r2SCAN predicts that a (100) slab of tetragonal Pb4SnS5 [No. 87] (4.6 Å slab) has an E_surf of 0.40 J m⁻².

HSE06 predicts that cubic SrAlO3 [No. 221] has a Poisson's ratio (Voigt–Reuss–Hill average) of 0.282, a longitudinal wave velocity of the polycrystalline aggregate of 7.536 km s⁻¹, an aggregate shear-wave velocity V_S of 4.150 km s⁻¹ and a Debye temperature from elastic constants of 620.9 K.

LDA predicts that trigonal CdHgSSe [No. 156] has a bulk modulus B_0 of 63 GPa.

LDA gives Si incorporated on the As sublattice (site 2 of 5) in monoclinic Ga2Al4As5Sb [No. 8] (1 out of 15) (remark: doubtful: it includes the strain energy of another functional's geometry) a substitution energy E_sub of 1.72 eV.